Crystal	Symmetry	System	Theory	Remark	+2/+1 charge-state transition energy at the dislocation core, referenced to the bulk valence band edge [eV]	+1/0 charge-state transition energy at the dislocation core, referenced to the bulk valence band edge [eV]
SiC	P6₃mc	Sn substituting for Si at the C-core vacancy-type Frank partial dislocation, 4H polytype, b = 1/4[0001], line direction ⟨11-20⟩, fault plane (0001), lowest-energy core found, one defect every 12.3 Å along the line	DFT-r2SCAN	not checked against measurements	0.66	0.89